First-principles data

hexagonal intermetallic Ru₂CoCu (P-6m2)
functional: PET-OMat-S (machine-learned potential)
remark: without LO-TO splitting
highest zone-center phonon: 283 cm-1

orthorhombic lanthanum tin antimonide La₃SnSb₂ (Immm)
functional: DFT (PBEsol)
remark: without LO-TO splitting
highest zone-center phonon: 141 cm-1

hexagonal intermetallic IrCo₂ (P-6m2)
functional: DFT (PBEsol)
remark: not the ground state; without LO-TO splitting
highest zone-center phonon: 285 cm-1

HfTiMoNi (P4mm)
functional: DFT (PBEsol)
remark: without LO-TO splitting
highest zone-center phonon: 277 cm-1

tetragonal intermetallic MgAgBi (P4/nmm)
functional: PET-OMat-S (machine-learned potential)
remark: without LO-TO splitting
highest zone-center phonon: 172 cm-1

Hf4SbAsP2 (P-6m2)
functional: PET-OMAD-S (machine-learned potential)
remark: without LO-TO splitting
highest zone-center phonon: 384 cm-1

rhombohedral In₃GaAsSb₃ (R3m)
functional: DFT (PBEsol)
remark: without LO-TO splitting
highest zone-center phonon: 206 cm-1

tetragonal intermetallic Ni₂CuAl (I4/mmm)
functional: DFT (PBEsol)
remark: without LO-TO splitting
highest zone-center phonon: 335 cm-1